Simulation summary

| crystal | space group | method | compression modulus [GPa] |
|---|---|---|---|
| tetragonal Sc3TiCu4 | P4/mmm | PBEsol | 107 |
| Hg3Zn2Te5 | I-4m2 | Stillinger-Weber (force field) | 46 |
| Ca2GeSe3 | P-3m1 | PBEsol | 56 |
| tetragonal MgNb2Rh3 | P4/mmm | PBEsol | 180 |
| monoclinic SnSiS2Se2 | C2 | r²SCAN | 20 |
| Mg4ZnCdSe6 | P1 | MACE-MPA-0+D3(BJ) (machine-learned potential) | 51 |
| MgHf3N4 | Pm-3m | HSE06 | 262 |
| Hf2CS | R-3m | PET-MAD-S 1.6 (machine-learned potential) | 167 |
| tetragonal TiPtCu | P4/nmm | PET-MAD-S 1.6 (machine-learned potential) | 147 |
| trigonal Mg3Cd2HgTe6 | P3m1 | PBEsol | 39 |
| MnOsSi4 | P4/mmm | MACE-MPA-0 (machine-learned potential) | 200 |
| orthorhombic Sc2S2Te | Immm | PBEsol | 53 |
| cubic CaGa2O4 | Fd-3m | PBEsol | 157 |
| monoclinic Ge6Se5Te | C2/m | PBEsol | 64 |
| rhombohedral SnIrF6 | R-3 | SevenNet-l3i5 (machine-learned potential) | 13 |
| ZrTaSi2 | Pmc21 | PET-OMat-S (machine-learned potential) | 167 |